Simulation summary

ferroelectric o-phase (Pca21) Hf<sub>0.5</sub>Zr<sub>0.5</sub>O<sub>2</sub> (001) layer between two grounded Ta (110) contacts, 8 cation planes thick, ordered alloy, bcc Ta strained to fit the film, abrupt single-domain model, polarization counted from cubic fluorite, polarized from bottom to top, with one O moved from the film's outermost layer into the electrode at the top interface, one per 79 Å², neutral cell, planes counted from the interface that the polarization points away from by r2SCAN+rVV10 (remark: not checked against measurements) → out-of-plane polar cation-anion offset in cation plane 2 0.29 Å, out-of-plane polar cation-anion offset in cation plane 3 0.30 Å, out-of-plane polar cation-anion offset in cation plane 4 0.31 Å, out-of-plane polar cation-anion offset in cation plane 5 0.31 Å, out-of-plane polar cation-anion offset in cation plane 6 0.32 Å, out-of-plane polar cation-anion offset in cation plane 7 0.32 Å
shorted MFM stack of RuAl(110)/o-Hf<sub>0.5</sub>Zr<sub>0.5</sub>O<sub>2</sub>(001) (Pca21)/RuAl(110), 8 cation planes thick, ordered alloy, CsCl-type RuAl strained to fit the film, abrupt single-domain model, polarization counted from cubic fluorite, with 1/2 F added for each outermost cation at its top interface, polarized toward the top interface, planes counted from the interface that the polarization points away from by r2SCAN+rVV10 (remark: not checked against measurements) → out-of-plane polar cation-anion offset in cation plane 2 0.30 Å, out-of-plane polar cation-anion offset in cation plane 3 0.31 Å, out-of-plane polar cation-anion offset in cation plane 4 0.31 Å, out-of-plane polar cation-anion offset in cation plane 5 0.31 Å, out-of-plane polar cation-anion offset in cation plane 6 0.32 Å, out-of-plane polar cation-anion offset in cation plane 7 0.32 Å